| Compound | Method | In height above the topmost atoms of the clean surface [angstrom] | off-center displacement of In [angstrom] | Nearest-neighbor In–Ti distance [angstrom] | Nearest-neighbor In–Si distance [angstrom] | Atoms-in-molecules (AIM) charge of indium [e] | Largest shift in a host atom's position [angstrom] |
|---|---|---|---|---|---|---|---|
| In_Ti defect 3.8 Å beneath the Si/Ti-terminated (0001) surface of Ti5Si3 | rev-vdW-DF2 | -3.74 | 0.11 | 2.67 | 2.70 | -0.03 | 0.15 |